DFT results

formula	system	theory	result
second intermediate in the aqueous cleavage of the Si-N bond of Si(OH)2F-NHSiH3 (a cluster model of silicon nitride) by water	3 further explicit waters, in pure water, associative path; at this point: adduct	B3LYP-D4/C-PCM	silicon–nitrogen separation along the bond to the leaving group 1.732 Å
fourth transition state in the aqueous cleavage of the Si-N bond of Si(OSiH3)3-NHSiH3 (a cluster model of silicon oxynitride) by water	3 further explicit waters, in pure water, associative path; at this point: Si-N breaks	B3LYP-D4/C-PCM	silicon–nitrogen separation along the bond to the leaving group 2.468 Å; modulus of the imaginary frequency ωi 118 cm⁻¹
the reactant complex of the gas-phase reaction RuO4 + Si(NH2)(OSiH3)3 → RuO3(OSi(OSiH3)3)(NH2)	singlet; second reactant: a molecular model of an amino group on oxide; surface modeled: silicon oxynitride	ωB97X-D3(BJ)	r_Si–N (bond cleaved in the reaction) 1.71 Å; MBO(Si–N) for the bond broken during the reaction 1.24; Ru–N distance (bond formed in the reaction) 3.09 Å; ruthenium-nitrogen bond order from Mayer analysis for the bond that the reaction forms 0.08; Si–O distance (bond formed in the reaction) 3.25 Å; silicon-oxygen bond order from Mayer analysis for the bond that the reaction forms 0.00
second transition state in the aqueous cleavage of the Si-N bond of Si(OSiH3)2(NH2)-NHSiH3 (a cluster model of silicon oxynitride) by H3PO4	3 further explicit waters, etchant at 1 mol/L, associative path; at this point: 2 H transfers	B3LYP-D4/C-PCM	silicon–nitrogen separation along the bond to the leaving group 1.796 Å; modulus of the imaginary frequency ωi 925 cm⁻¹
third intermediate in the aqueous cleavage of the Si-N bond of Si(NH2)3-NHSiH3 (a cluster model of silicon nitride) by H3PO4 with H3O⁺	3 further explicit waters, etchant at 1 mol/L, its parts already together, associative path; at this point: adduct	B3LYP-D4/C-PCM	silicon–nitrogen separation along the bond to the leaving group 1.763 Å
first intermediate in silicon nitride etching by aqueous H₃PO₄, modeled as Si-N cleavage in the Si(NH₂)₂F-NHSiH₃ cluster	1 further explicit water, etchant at 1 mol/L, associative path; at this point: adduct	B3LYP-D4/C-PCM	silicon–nitrogen separation along the bond to the leaving group 1.716 Å; d(Si–O) of the new bond 1.786 Å; bond angle between the newly attached and departing groups 91 °
the second intermediate in the aqueous cleavage of the Si-N bond of Si(OH)2F-NHSiH3 (a cluster model of silicon nitride) by HF2⁻	3 further explicit waters, etchant at 1 mol/L, associative path; at this point: adduct	B3LYP-D4/C-PCM	silicon–nitrogen separation along the bond to the leaving group 2.060 Å
first transition state in the aqueous cleavage of the Si-N bond of Si(OSiH3)3-NHSiH3 (a cluster model of silicon oxynitride) by HF2⁻	3 further explicit waters, etchant at 1 mol/L, associative path; at this point: Si-F forms	B3LYP-D4/C-PCM	silicon–nitrogen separation along the bond to the leaving group 1.723 Å; modulus of the imaginary frequency ωi 116 cm⁻¹; r(Si–F, forming) 2.258 Å; angle between the forming bond and the leaving-group bond 81 °
first intermediate in the aqueous cleavage of the Si-N bond of Si(NHSiH3)(OSiH3)(OH)-NHSiH3 (a cluster model of silicon oxynitride) by water	3 further explicit waters, in pure water, associative path; at this point: adduct	B3LYP-D4/C-PCM	silicon–nitrogen separation along the bond to the leaving group 1.792 Å
the third transition state in the aqueous cleavage of the Si-N bond of Si(NHSiH3)(NH2)2-NHSiH3 (a cluster model of silicon nitride) by acid hydrolysis with H3O⁺	3 further explicit waters, etchant at 1 mol/L, associative path; at this point: 3 H transfers	B3LYP-D4/C-PCM	silicon–nitrogen separation along the bond to the leaving group 1.744 Å; modulus of the imaginary frequency ωi 563 cm⁻¹
fifth intermediate in the aqueous cleavage of the Si-N bond of Si(NH2)3-N(CH3)SiH3 (a cluster model of SiCN) by water (helped by H3PO4)	3 further explicit waters, etchant at 1 mol/L, associative path; at this point: adduct	B3LYP-D4/C-PCM	silicon–nitrogen separation along the bond to the leaving group 1.799 Å
intermediate in the aqueous cleavage of the Si-N bond of Si(OH)2-NH in the ring Si(OH)2NH(SiH2NH) (a cluster model of silicon nitride) by HF2⁻	3 further explicit waters, etchant at 1 mol/L, associative path; at this point: adduct	B3LYP-D4/C-PCM	silicon–nitrogen separation along the bond to the leaving group 2.247 Å; d(Si–F) of the new bond 1.669 Å; bond angle between the newly attached and departing groups 173 °
the intermediate in the aqueous cleavage of the Si-N bond of Si(OH)2-NH in the ring Si(OH)2NH(SiH2NH) (a cluster model of silicon nitride) by H3PO4	3 further explicit waters, etchant at 1 mol/L, associative path; at this point: adduct	B3LYP-D4/C-PCM	silicon–nitrogen separation along the bond to the leaving group 2.077 Å
third transition state of OH⁻ attack on the silicon nitride model cluster Si(NH₂)₂(OH)-NHSiH₃ in aqueous solution (Si–N cleavage pathway)	3 further explicit waters, etchant at 1 mol/L, associative path; at this point: Si-N breaks	B3LYP-D4/C-PCM	silicon–nitrogen separation along the bond to the leaving group 2.461 Å; modulus of the imaginary frequency ωi 140 cm⁻¹
first transition state in the aqueous cleavage of the Si-N bond of Si(NH2)3-N(SiH3)2 (a cluster model of silicon nitride) by water (helped by H2PO4⁻)	3 further explicit waters, etchant at 1 mol/L, associative path; at this point: Si-O forms	B3LYP-D4/C-PCM	silicon–nitrogen separation along the bond to the leaving group 1.716 Å; modulus of the imaginary frequency ωi 63 cm⁻¹; r(Si–O, forming) 3.040 Å; angle between the forming bond and the leaving-group bond 83 °
transition state of the gas-phase reaction Si(CH3)3(NHSi(CH3)3) + SiF(OSiH3)3 → SiF(CH3)3 + Si(CH3)3(NHSi(OSiH3)3)	singlet path; second reactant: a molecular model of a fluoride; surface modeled: silica	ωB97X-D3(BJ)	length of the developing silicon–nitrogen bond 1.79 Å; forming-bond Si-N Mayer BO 0.91
sixth transition state in the aqueous cleavage of the Si-N bond of Si(NH2)2F-NH2 (a cluster model of silicon nitride) by H3PO4	3 further explicit waters, etchant at 1 mol/L, associative path; at this point: Si-N breaks	B3LYP-D4/C-PCM	silicon–nitrogen separation along the bond to the leaving group 3.047 Å; modulus of the imaginary frequency ωi 106 cm⁻¹
fourth transition state in the aqueous cleavage of the Si-N bond of Si(NH2)F2-NHSiH3 (a cluster model of silicon nitride) by water	3 further explicit waters, in pure water, associative path; at this point: Si-O forms	B3LYP-D4/C-PCM	silicon–nitrogen separation along the bond to the leaving group 1.743 Å; modulus of the imaginary frequency ωi 69 cm⁻¹; r(Si–O, forming) 2.434 Å; angle between the forming bond and the leaving-group bond 174 °
second transition state in the aqueous cleavage of the Si-N bond of Si(OH)3-NHSi(OH)3 (a cluster model of silicon nitride) by F⁻	3 further explicit waters, etchant at 1 mol/L, associative path; at this point: H transfer	B3LYP-D4/C-PCM	silicon–nitrogen separation along the bond to the leaving group 1.916 Å; modulus of the imaginary frequency ωi 1023 cm⁻¹
second intermediate in the aqueous cleavage of the Si-N bond of Si(OH)3-NHSiH3 (a cluster model of silicon nitride) by F⁻	3 further explicit waters, etchant at 1 mol/L, associative path; at this point: adduct	B3LYP-D4/C-PCM	silicon–nitrogen separation along the bond to the leaving group 2.039 Å; d(Si–F) of the new bond 1.705 Å; bond angle between the newly attached and departing groups 174 °
fifth transition state in the aqueous cleavage of the Si-N bond of Si(NH2)F2-N(SiH3)2 (a cluster model of silicon nitride) by HF2⁻	3 further explicit waters, etchant at 1 mol/L, associative path; at this point: 2 H transfers	B3LYP-D4/C-PCM	silicon–nitrogen separation along the bond to the leaving group 1.899 Å; modulus of the imaginary frequency ωi 982 cm⁻¹
transition state of the gas-phase ligand exchange SiH3N(CH3)2 + AlH3 → SiH4 + AlH2(N(CH3)2)	on the singlet potential energy surface	ωB97X-D3(BJ)	interatomic distance R(Si-N) of the cleaving bond 2.05 Å; Mayer bond order of the scissile silicon–nitrogen bond 0.52; interatomic distance R(Al-H) of the cleaving bond 1.76 Å; Mayer bond order of the scissile aluminum–hydrogen bond 0.39; length of the developing silicon–hydrogen bond 1.64 Å; forming-bond Si-H Mayer BO 0.55
second transition state in the aqueous cleavage of the Si-N bond of Si(OH)2-NH in the ring Si(OH)2NH(SiH2NH)2 (a cluster model of silicon nitride) by HF with H3O⁺	3 further explicit waters, etchant at 1 mol/L, its parts already together, associative path; at this point: H transfer	B3LYP-D4/C-PCM	silicon–nitrogen separation along the bond to the leaving group 1.983 Å; modulus of the imaginary frequency ωi 847 cm⁻¹
TS2 structure for aqueous-phase Si–N scission of Si(NH₂)₃-N(CH₃)SiH₃ (a molecular model of SiCN) by the OH⁻ anion	3 further explicit waters, etchant at 1 mol/L, associative path; at this point: H transfer	B3LYP-D4/C-PCM	silicon–nitrogen separation along the bond to the leaving group 1.777 Å; modulus of the imaginary frequency ωi 1037 cm⁻¹
second transition state in the aqueous cleavage of the Si-N bond of Si(NHSiH3)(OSiH3)(OH)-NHSiH3 (a cluster model of silicon oxynitride) by OH⁻	3 further explicit waters, etchant at 1 mol/L, associative path; at this point: H transfer	B3LYP-D4/C-PCM	silicon–nitrogen separation along the bond to the leaving group 1.946 Å; modulus of the imaginary frequency ωi 1043 cm⁻¹
the third transition state in the aqueous cleavage of the Si-N bond of Si(NH2)3-NHSiF3 (a cluster model of silicon nitride) by HF2⁻	3 further explicit waters, etchant at 1 mol/L, associative path; at this point: Si-N breaks and H transfer	B3LYP-D4/C-PCM	silicon–nitrogen separation along the bond to the leaving group 2.053 Å; modulus of the imaginary frequency ωi 440 cm⁻¹
the first transition state in the aqueous cleavage of the Si-N bond of Si(OH)3-N(SiH3)2 (a cluster model of silicon nitride) by HF with H3O⁺	3 further explicit waters, etchant at 1 mol/L, its parts already together, associative path; at this point: Si-F forms and 2 H transfers	B3LYP-D4/C-PCM	silicon–nitrogen separation along the bond to the leaving group 1.863 Å; modulus of the imaginary frequency ωi 194 cm⁻¹; r(Si–F, forming) 2.333 Å; angle between the forming bond and the leaving-group bond 173 °
second intermediate in the aqueous cleavage of the Si-N bond of Si(NHSiH3)(OSiH3)(OH)-NHSiH3 (a cluster model of silicon oxynitride) by water	3 further explicit waters, in pure water, associative path; at this point: adduct	B3LYP-D4/C-PCM	silicon–nitrogen separation along the bond to the leaving group 2.108 Å
second intermediate in the aqueous cleavage of the Si-N bond of Si(NHSiH3)2(NH2)-NHSiH3 (a cluster model of silicon nitride) by F⁻	3 further explicit waters, etchant at 1 mol/L, associative path; at this point: adduct	B3LYP-D4/C-PCM	silicon–nitrogen separation along the bond to the leaving group 2.016 Å; d(Si–F) of the new bond 1.748 Å; bond angle between the newly attached and departing groups 179 °
the second transition state in the aqueous cleavage of the Si-N bond of Si(NH2)2(OH)-NHSiH3 (a cluster model of silicon nitride) by water (helped by NH3)	3 further explicit waters, etchant at 1 mol/L, associative path; at this point: H transfer	B3LYP-D4/C-PCM	silicon–nitrogen separation along the bond to the leaving group 1.751 Å; modulus of the imaginary frequency ωi 1014 cm⁻¹
transition state of the gas-phase reaction Si(CH3)2(N(CH3)2)2 + SiH(OSiH3)3 → Si(CH3)2(N(CH3)2)(Si(OSiH3)3) + HN(CH3)2	singlet path; second reactant: a molecular model of a hydride; surface modeled: silica	ωB97X-D3(BJ)	interatomic distance R(Si-N) of the cleaving bond 1.93 Å; Mayer bond order of the scissile silicon–nitrogen bond 0.67; interatomic distance R(H-Si) of the cleaving bond 2.44 Å; Mayer bond order of the scissile hydrogen–silicon bond 0.14; silicon–silicon separation in the developing bond 3.04 Å; Mayer bond order of the forming Si-Si bond 0.36
transition state 2 for aqueous-phase rupture of the Si–N bond by H₂O with NH₃ assistance in a SiF₃-NHSiH₃ cluster representing silicon nitride	3 further explicit waters, etchant at 1 mol/L, associative path; at this point: 2 H transfers	B3LYP-D4/C-PCM	silicon–nitrogen separation along the bond to the leaving group 1.717 Å; modulus of the imaginary frequency ωi 565 cm⁻¹